compound  symmetry  method  energy of formation [eV/atom]
MnHf2TaN5  Cm, #8  r2SCAN  -1.42